alpha-Al2O3 (space group R-3c), Rh on Al's site, net spin 2 μB at charge -2 and 1 μB at charge -3; HSE06 (remark: one charge is never the lowest (negative U); such values missed their lab check); relaxation energy (charge -2, from the geometry of charge -3): 2.84 eV
diamond-cubic germanium (space group Fd-3m), N_Ge defect, total magnetic moment 1 μB for q = 0 and 0 μB for q = -1, metastable configuration at q = 0; r2SCAN (remark: from an extrapolated curve; such values missed their lab check); relaxation energy (charge 0, from the geometry of charge -1): 0.29 eV; Huang Rhys factor (charge 0, from the geometry of charge -1): 20
zinc-blende Si0.5Ge0.5, F_i-V_Ge, chemically ordered alloy, total spin moment of 2 μ_B in the -1 charge state and 1 μ_B in the -2 charge state; r2SCAN (remark: the spin is unsure; one charge would lose its carrier to a band; from an extrapolated curve; such values missed their lab check); relaxation energy (charge -2, from the geometry of charge -1): 0.12 eV; Huang Rhys factor (charge -2, from the geometry of charge -1): 9.2
m-hafnium(IV) oxide, Li_i defect, total spin moment of 1 μB in the 0 charge state and 0 μB in the -1 charge state; r2SCAN (remark: one charge is never the lowest (negative U); one charge would lose its carrier to a band; such values missed their lab check); relaxation energy (charge 0, from the geometry of charge -1): 0.74 eV; Huang Rhys factor (charge 0, from the geometry of charge -1): 21; effective phonon energy (charge 0, along the 0/-1 configuration coordinate): 25 meV; effective phonon energy (charge -1, along the 0/-1 configuration coordinate): 24 meV
diamond cubic elemental silicon, H_i-C_Si, total spin moment of 1 μB in the 0 charge state and 0 μB in the -1 charge state; DD-r2SCAN (remark: such values missed their lab check); relaxation energy (charge 0, from the geometry of charge -1): 0.10 eV; Huang Rhys factor (charge 0, from the geometry of charge -1): 4.4; effective phonon energy (charge 0, along the 0/-1 configuration coordinate): 23 meV; relaxation energy (charge -1, from the geometry of charge 0): 0.07 eV; Huang Rhys factor (charge -1, from the geometry of charge 0): 3.4; effective phonon energy (charge -1, along the 0/-1 configuration coordinate): 20 meV
tetragonal hafnium(IV) silicate (space group I4_1/amd), H_i defect, total spin moment of 1 μB in the 0 charge state and 0 μB in the -1 charge state; r2SCAN (remark: one charge is never the lowest (negative U); such values missed their lab check); relaxation energy (charge 0, from the geometry of charge -1): 1.79 eV; relaxation energy (charge -1, from the geometry of charge 0): 2.40 eV
orthorhombic disilicon dinitride oxide (space group Cmc2_1), V_O defect, total spin moment of 1 μB in the -1 charge state and 0 μB in the -2 charge state; HISS (remark: a lower electronic state was found; such values missed their lab check); relaxation energy (charge -1, from the geometry of charge -2): 1.83 eV; Huang Rhys factor (charge -1, from the geometry of charge -2): 35; effective phonon energy (charge -1, along the -1/-2 configuration coordinate): 47 meV; relaxation energy (charge -2, from the geometry of charge -1): 1.18 eV; Huang Rhys factor (charge -2, from the geometry of charge -1): 22; effective phonon energy (charge -2, along the -1/-2 configuration coordinate): 46 meV
β-gallium sesquioxide, Mn_Ga defect, Ga site in a shell of 6 O, mean radius 2.00 Å, charge states +1 and 0 with net moments of 3 μB and 4 μB respectively; r2SCAN (remark: such values missed their lab check); relaxation energy (charge +1, from the geometry of charge 0): 1.15 eV; Huang Rhys factor (charge +1, from the geometry of charge 0): 22; effective phonon energy (charge +1, along the +1/0 configuration coordinate): 47 meV; relaxation energy (charge 0, from the geometry of charge +1): 1.21 eV; Huang Rhys factor (charge 0, from the geometry of charge +1): 25; effective phonon energy (charge 0, along the +1/0 configuration coordinate): 42 meV
wurtzite gallium mononitride, Pt_Ga defect, total spin moment of 1 μB in the +2 charge state and 2 μB in the +1 charge state; HSE06 (remark: such values missed their lab check); relaxation energy (charge +2, from the geometry of charge +1): 0.50 eV; Huang Rhys factor (charge +2, from the geometry of charge +1): 13; effective phonon energy (charge +2, along the +2/+1 configuration coordinate): 32 meV; relaxation energy (charge +1, from the geometry of charge +2): 0.55 eV; Huang Rhys factor (charge +1, from the geometry of charge +2): 14; effective phonon energy (charge +1, along the +2/+1 configuration coordinate): 33 meV
monoclinic indium gallium zinc oxide (space group P2/m), P_O defect, cation-ordered cell, O site with 3 In + 1 Zn neighbours and average bond length 2.12 Å, M = 1 μB at charge +4, M = 0 μB at charge +3; HSE06 (remark: it has rearranged away from the named sites; one charge is never the lowest (negative U); an unsure charge correction; such values missed their lab check); relaxation energy (charge +4, from the geometry of charge +3): 1.24 eV
β-trisilicon tetranitride (space group P6_3/m), As_Si defect, total spin moment of 0 μB in the +1 charge state and 1 μB in the 0 charge state; HISS (remark: one charge is never the lowest (negative U); such values missed their lab check); relaxation energy (charge +1, from the geometry of charge 0): 1.77 eV; Huang Rhys factor (charge +1, from the geometry of charge 0): 29; effective phonon energy (charge +1, along the +1/0 configuration coordinate): 58 meV; relaxation energy (charge 0, from the geometry of charge +1): 1.57 eV; Huang Rhys factor (charge 0, from the geometry of charge +1): 27; effective phonon energy (charge 0, along the +1/0 configuration coordinate): 54 meV
monoclinic zirconium(IV) oxide (space group P2_1/c), Rh_Zr defect, total spin moment of 0 μB in the -1 charge state and 1 μB in the -2 charge state; HISS (remark: one charge is never the lowest (negative U); such values missed their lab check); relaxation energy (charge -1, from the geometry of charge -2): 1.50 eV; Huang Rhys factor (charge -1, from the geometry of charge -2): 29; effective phonon energy (charge -1, along the -1/-2 configuration coordinate): 47 meV; relaxation energy (charge -2, from the geometry of charge -1): 1.40 eV; Huang Rhys factor (charge -2, from the geometry of charge -1): 31; effective phonon energy (charge -2, along the -1/-2 configuration coordinate): 40 meV